{"compound": "Sr5Ca3Ru2N8", "space_group": "P1", "method": "LDA", "remark": "doubtful: it includes the strain energy of another functional's geometry", "energy of mixing ΔE_mix (reference states: Ca4RuN4 and Sr4RuN4, both in space group P-1) [meV per atom]": 2.891}